First-principles data

r²SCAN predicts that a Zn atom (bonded to 4 O; 2.86 Å from the defect) at an O vacancy (charge +2; the missing O was bonded to 1 Ga and 2 Zn; nearest metals Zn at 2.3 Å, Zn at 2.4 Å, Zn at 2.9 Å, Ga at 3.0 Å and Ga at 3.1 Å) in In-Ga-Zn oxide (amorphous, 1:3:6 metal atomic ratio) (remark: such values missed their lab check; a learned potential made the glass; includes a lasting rearrangement of the glass) has a QCC C_Q for Zn-67 of 30.1 MHz and an EFG asymmetry parameter η of 0.28.
LAK on r²SCAN geometries gives a Zn atom (bonded to 4 O; 2.51 Å from the defect) at an O vacancy holding one H (charge +1; as H on metal; the missing O was bonded to 1 In and 3 Zn; nearest metals Zn at 1.8 Å, In at 2.1 Å, Zn at 2.5 Å, Zn at 2.6 Å and Zn at 2.9 Å) in In-Zn-O in the amorphous phase (In:Zn at. ratio 1:3) (remark: such values missed their lab check; a learned potential made the glass; the sign means little, as η is near 1) a QCC C_Q for Zn-67 of 26.9 MHz.
LAK on r²SCAN geometries gives a Zn atom (bonded to 3 O and 1 H; to 4 O without the defect; 1.72 Å from the defect) at interstitial H (charge -1; as H on metal; nearest metals Zn at 1.7 Å, Zn at 1.7 Å, Zn at 2.1 Å, Zn at 2.6 Å and In at 3.1 Å) in In-Zn-O in the amorphous phase (In:Zn at. ratio 1:5) (remark: such values missed their lab check; a learned potential made the glass; usually not the lowest form at this charge) a QCC C_Q for Zn-67 of 20.3 MHz.
HSE06 on r²SCAN geometries predicts that a Zn atom (bonded to 4 O at 1.92 to 2.05 Å) (the lower in coupling of 2 such) in Ga-Zn-O in the amorphous phase (Ga:Zn at. ratio 1:2) (quenched structure 5, no defects) (remark: such values missed their lab check; a learned potential made the glass; the sign means little, as η is near 1) has a QCC C_Q for Zn-67 of -23.3 MHz.
HSE06 on r²SCAN geometries gives a Zn atom (bonded to 4 O; 2.69 Å from the defect) at an O vacancy holding one H (charge +1; as H on metal; the missing O was bonded to 5 Zn; nearest metals Zn at 1.9 Å, Zn at 2.3 Å, Zn at 2.3 Å, Zn at 2.4 Å and Zn at 2.7 Å) in amorphous Ga-Zn oxide (Ga:Zn = 1:5) (remark: such values missed their lab check; a learned potential made the glass) a QCC C_Q for Zn-67 of 37.4 MHz.
r²SCAN gives a Zn atom (bonded to 4 O; 3.82 Å from the defect) at an O vacancy (charge 0; the missing O was bonded to 2 Ga and 1 Zn; nearest metals Zn at 1.4 Å, Ga at 1.7 Å, Ga at 3.0 Å, Ga at 3.1 Å and Ga at 3.4 Å) in Ga-Zn-O in the amorphous phase (Ga:Zn at. ratio 1:1) (remark: such values missed their lab check; a learned potential made the glass) a QCC C_Q for Zn-67 of -28.4 MHz and an EFG asymmetry parameter η of 0.40.
r²SCAN predicts that a Zn atom (bonded to 5 O at 1.93 to 2.31 Å) in In-Ga-Zn oxide (amorphous, 2:1:3 metal atomic ratio) (quenched structure 3, no defects) (remark: such values missed their lab check; a learned potential made the glass; the sign means little, as η is near 1) has a QCC C_Q for Zn-67 of 24.0 MHz and an EFG asymmetry parameter η of 0.97.